monoclinic CoZnO2 (Cm), (001) biaxial strain, ε = -2% | MACE-MPA-0 (machine-learned potential) | atomic volume 12.2 A^3/atom
Sb2PAsS6 (Cm) | DFT-PBE | electron effective mass m* 0.55 m0
rhombohedral Ge3Si (R3m), (10-10) biaxial strain, ε = -3% | GFN1-xTB (tight binding) | lowest optical-branch frequency at the BZ center (negative for an imaginary mode) 49.47 cm⁻¹
CuAlCr4S8 (F-43m), -1.5% biaxial strain in the (001) plane | CHGNet 0.3.0 (machine-learned potential) (remark: without LO-TO splitting) | highest-frequency Γ mode without LO–TO splitting 342 cm⁻¹
InGaNAs (R3m) | RPBE | calculated VBM–CBM gap 0.00 eV
monoclinic Ta6CAsN4 (Pm) | DFT-PBE | lattice parameter a 5.448 angstrom | b 6.011 angstrom | lattice constant c 5.465 angstrom | density 13.10 g/cm3 | mean nearest-neighbour (NN) spacing 2.125 angstrom | β (conventional cell) 119.5 degrees
InBAsSb (Pmm2) | DFT-PBE | density 5.651 g/cm3 | mean nearest-neighbour (NN) spacing 2.305 angstrom | lattice parameter a 3.379 angstrom | b 4.076 angstrom | lattice constant c 6.877 angstrom | average nearest-neighbor distance at the 4-coordinate B site 2.229 angstrom
tetragonal CoZnTe2 (P-4m2) | BLYP | net magnetization 0.00 Bohr magnetons per atom